DFT results

With HSE06, we obtain for As_Ga near the interface of Al2O3-capped, cation-terminated In0.5Ga0.5As(001) (depth 3.1 Å into In0.5Ga0.5As from interface 1 (top cation-terminated In0.5Ga0.5As(001)/Al2O3 interface), bonded to 4 As) (remark: one site in one model; this method missed its lab check) an isotropic As-75 hyperfine coupling of the atom with the most spin (charge state +1) of 275.5 MHz.